8H-SiC (P6$_3$mc), Si-site Pd (Pd$_{Si}$)
functional: the study of a defect (r2SCAN, against HSE06's band edges)
defect's formation energy in mid-gap, under the growth that favours it: 5.62 eV

Be2GeSiN4 (I-4), In on Si's site
functional: the study of a defect (r2SCAN, against HSE06's band edges)
defect's formation energy in mid-gap, under the growth that favours it: 2.97 eV

Ag$_2$Zn(CO$_3$)$_2$ (R$\bar{3}$), Zn-site Mg (Mg$_{Zn}$)
functional: the study of a defect (r2SCAN, against HSE06's band edges, with one trapped carrier's self-interaction removed)
defect's formation energy in mid-gap, under the growth that favours it: -0.22 eV

Bi$_2$O$_2$S (Pnnm), Bi-site Ge (Ge$_{Bi}$)
functional: the study of a defect (r2SCAN, against HSE06's band edges)
defect's formation energy in mid-gap, under the growth that favours it: 0.90 eV